First-principles data

crystal  symmetry  case  functional  remark  result
Mg3CdTe4  P-43m  substitutional phosphorus on the tellurium site (P_Te), atomically ordered alloy, growth limit most favourable to defect formation, phosphorus and tellurium chemical potentials of -0.19 and -0.83 eV, respectively, measured from the elements  r2SCAN+rVV10 with HSE06 band edges  not converged with the cell's size; not checked against measurements  defect formation energy of the +2 charge state for EF at the valence band edge 1.63 eV
zinc-blende ZnS  F-43m  Br on S's site, in the growth that favours it most, with chemical potentials relative to the elements of -1.57 eV for Br and -1.97 eV for S  r2SCAN with HSE06 band edges + a hydrogenic model with r2SCAN's band mass  not checked against measurements  defect formation energy of the 0 charge state for EF at the valence band edge 1.90 eV
cristobalite-like GeSe2  I-42d  lithium at an interstitial site (Li_i), best-case growth conditions for incorporation, μ_Li = -2.03 eV with the elemental standard state as zero  r2SCAN+rVV10 with HSE06 band edges  a lower state may be missing; not checked against measurements  defect formation energy of the +1 charge state for EF at the valence band edge -0.93 eV; defect formation enthalpy with the Fermi energy at midgap 0.26 eV
rhombohedral InSe  -  substitutional tin on the selenium site (Sn_Se), at the 3a Wyckoff position, CN = 3 (In), d_avg = 2.65 Å, Δμi = 0 for all exchanged species, referenced to the pure elements  hybrid DFT (HSE06)  not checked against measurements  defect formation energy of the +2 charge state for EF at the valence band edge 2.74 eV
Ga3AlP4  P-43m  substitutional rhodium on the gallium site (Rh_Ga), ordered structure, atoms exchanged with the bulk elements  hybrid DFT (HSE06)  a lower state may be missing; a hybrid suits this metal reservoir poorly; not checked against measurements  defect formation energy of the +1 charge state for EF at the valence band edge 1.04 eV; defect formation energy of the 0 charge state for EF at the valence band edge 1.58 eV
Si2ON2  Cmc21  aluminum at an interstitial site (Al_i), best-case growth conditions for incorporation, μ_Al = -1.27 eV with the elemental standard state as zero  r2SCAN with HSE06 band edges  a lower state may be missing; an unsure finite-size correction; not checked against measurements  defect formation energy of the -4 charge state for EF at the valence band edge 28.47 eV
Si2CN4  Aea2  substitutional palladium on the carbon site (Pd_C), for atomic reservoirs at Δμ(Pd) = 0 eV and Δμ(C) = 0 eV, zero being the pure element  r2SCAN with HSE06 band edges  the host itself is unstable; the chemical potentials are unsure; not converged with the cell's size; not checked against measurements  defect formation energy of the +2 charge state for EF at the valence band edge 4.88 eV; defect formation energy of the +1 charge state for EF at the valence band edge 4.88 eV; defect formation energy of the 0 charge state for EF at the valence band edge 6.30 eV; defect formation energy of the -1 charge state for EF at the valence band edge 9.00 eV; defect formation energy of the -2 charge state for EF at the valence band edge 12.55 eV; defect formation enthalpy with the Fermi energy at midgap 6.11 eV
InAlP2  P-4m2  Ba on In's site, in the growth that favours it most, with chemical potentials relative to the elements of -2.41 eV for Ba and -0.45 eV for In  r2SCAN with HSE06 band edges  not converged with the cell's size; not checked against measurements  defect formation energy of the +2 charge state for EF at the valence band edge 3.03 eV; defect formation energy of the +1 charge state for EF at the valence band edge 2.93 eV; defect formation energy of the 0 charge state for EF at the valence band edge 3.39 eV; defect formation energy of the -1 charge state for EF at the valence band edge 4.20 eV; defect formation enthalpy with the Fermi energy at midgap 3.07 eV
2H-MoTe2  P63/mmc  substitutional platinum on the molybdenum site (Pt_Mo), under the most favourable growth conditions for the dopant, Δμ_Pt = -0.57 eV and Δμ_Mo = -0.2 eV relative to the elemental phases  r2SCAN+rVV10 with HSE06 band edges  not checked against measurements  defect formation energy of the +2 charge state for EF at the valence band edge 1.81 eV; defect formation energy of the +1 charge state for EF at the valence band edge 1.88 eV; defect formation energy of the 0 charge state for EF at the valence band edge 2.37 eV; defect formation energy of the -1 charge state for EF at the valence band edge 3.17 eV; defect formation energy of the -2 charge state for EF at the valence band edge 4.23 eV; defect formation enthalpy with the Fermi energy at midgap 2.37 eV
galena (PbS)  -  silicon at an interstitial site (Si_i), best-case growth conditions for incorporation, μ_Si = 0 eV with the elemental standard state as zero  r2SCAN+rVV10 with HSE06 band edges  a lower state may be missing; not checked against measurements  defect formation energy of the +4 charge state for EF at the valence band edge -0.30 eV; defect formation energy of the +2 charge state for EF at the valence band edge 0.82 eV; defect formation enthalpy with the Fermi energy at midgap 1.31 eV
cubic CeO2  -  potassium at an interstitial site (K_i), best-case growth conditions for incorporation, μ_K = -0.71 eV with the elemental standard state as zero  r2SCAN with HSE06 band edges  a lower state may be missing; not checked against measurements  defect formation energy of the +1 charge state for EF at the valence band edge 0.79 eV; defect formation enthalpy with the Fermi energy at midgap 2.60 eV
MgZnO2  Pmc21  tantalum at an interstitial site (Ta_i), ordered phase of the alloy, optimal growth conditions for incorporation, Ta chemical potential -3.13 eV relative to its elemental reference  r2SCAN with HSE06 band edges  a lower state may be missing; the host itself is unstable; the chemical potentials are unsure; an unsure finite-size correction; not checked against measurements  defect formation energy of the +3 charge state for EF at the valence band edge -1.71 eV; defect formation energy of the +2 charge state for EF at the valence band edge 2.01 eV
tetragonal PbTiO3  -  substitutional rhenium on the lead site (Re_Pb), under the most favourable growth conditions for the dopant, Δμ_Re = 0 eV and Δμ_Pb = -0.23 eV relative to the elemental phases  r2SCAN with HSE06 band edges  not checked against measurements  defect formation energy of the -2 charge state for EF at the valence band edge 8.03 eV; defect formation energy of the -3 charge state for EF at the valence band edge 10.54 eV
cubic perovskite SrTiO3  -  substitutional rhodium on the titanium site (Rh_Ti), under the most favourable growth conditions for the dopant, Δμ_Rh = -0.58 eV and Δμ_Ti = -8.49 eV relative to the elemental phases  r2SCAN with HSE06 band edges  not checked against measurements  defect formation energy of the +2 charge state for EF at the valence band edge -2.07 eV; defect formation energy of the +1 charge state for EF at the valence band edge -1.17 eV; defect formation energy of the 0 charge state for EF at the valence band edge 0.03 eV; defect formation energy of the -1 charge state for EF at the valence band edge 1.47 eV; defect formation enthalpy with the Fermi energy at midgap -0.20 eV
MgZn3Se4  P-43m  substitutional vanadium on the zinc site, atomically ordered alloy, growth limit most favourable to defect formation, vanadium and zinc chemical potentials of -0.44 and 0 eV, respectively, measured from the elements  r2SCAN with HSE06 band edges  not checked against measurements  defect formation energy of the +2 charge state for EF at the valence band edge -0.34 eV; defect formation energy of the +1 charge state for EF at the valence band edge -0.43 eV; defect formation energy of the 0 charge state for EF at the valence band edge 1.18 eV; defect formation energy of the -1 charge state for EF at the valence band edge 4.39 eV; defect formation enthalpy with the Fermi energy at midgap 0.89 eV
monoclinic As2Se3  P21/c  interstitial Ar, in the growth that favours it most, with chemical potentials relative to the elements of 0 eV for Ar  r2SCAN+rVV10 with HSE06 band edges  a lower state may be missing; the guest may have taken a host atom's site; not converged with the cell's size; not checked against measurements  defect formation energy of the +2 charge state for EF at the valence band edge 1.11 eV